Simulation summary

Formula; Case; Method; Remark; Result
the reaction Al(CH3)F2* → AlF2* + CH3* on Mo(321); -; RPBE//rev-vdW-DF2; this method puts whole depositions too far uphill; energy change of the surface reaction, each species adsorbed on its own -0.54 eV
Ru(0001) with 6.0 Cl/nm² on the terrace; etch step *RuO2 + *Cl → RuO2Cl(g) (the Ru is an adatom, and takes Cl from the terrace), 1.01 nm² cell; RPBE//r2SCAN+rVV10; not checked against measurements; "ΔE_rxn (to adsorbed products) 0.39 eV; reaction energy to the adsorbed product in its lowest form found -0.02 eV"